At the DFT-r2SCAN level, Pt-site Mo (Mo_{Pt}) in L10 CoPt (P4/mmm) (1 in 16) (remark: doubtful) shows a density of states within about 0.4 eV of the Fermi energy of 0.891 states/eV per atom, a spin polarisation in the vicinity of the Fermi level of -54.28 %, a net spin magnetization integrated over the cell of 35.93 Bohr magnetons and a maximum spin magnetic moment on a single atom of 2.143 Bohr magnetons.
According to DFT-PBEsol, LiSc2Ni (P4/mmm) has an average volume per atom of 18.3 Å3/atom.
At the BLYP level, the (11-20) surface of SrPdP (P63/mmc) (8.2 Å film) shows a computed band-gap energy of 0.00 eV.
According to DFT-r2SCAN, O-site N (N_{O}) (next to 2 Ta) in NaBa3Ta2O9 (P-3m1) (1 in 18) has a density of states within about 0.4 eV of the Fermi energy of 0.458 states/eV per atom.
According to HSE12s+SOC, BaRh2GeP (I4mm) has a density of states within about 0.2 eV of the Fermi energy of 0.315 states/eV per atom.
At the DFT-PBEsol level, the (10-10) surface of Ba2Pt6GeAs (R-3m) (7.7 Å film) shows a WF of 4.12 eV.
At the r2SCAN+rVV10 level, SnGeTe3 (P-31m) shows a density of states within about 0.4 eV of the Fermi energy of 0.325 states/eV per atom.
At the HISS level, the (001) surface of YCuS2 (P212121) (12.4 Å film) shows a computed smallest valence-to-conduction band gap at the same k-point of 2.567 eV.
At the DFT-r2SCAN level, a neutral vacancy on the Ga sublattice (V_{Ga}) in CaGa2O4 (Fd-3m) (28-atom cell) shows a computed max. energy gap near E_F of 2.829 eV and a computed gap between the highest occupied and lowest unoccupied levels of 0.143 eV.
At the DFT-PBEsol level, Pb substituting for As in PdAsO4 (I41md) (1 in 6) shows a density of states within about 0.4 eV of the Fermi energy of 0.302 states/eV per atom.
According to DFT-r2SCAN, a neutral vacancy on the Ir sublattice (V_{Ir}) in Ba3Ir4In4 (I-42m) (33-atom cell) has an average nearest-neighbor outward relaxation at the defect site of 0.077 Å and a max. displacement of host atoms of 0.249 Å.
According to DFT-HSE06, Bi2Sb2SeTe5 (Imm2) has a density of states within about 0.4 eV of the Fermi energy of 0.475 states/eV per atom.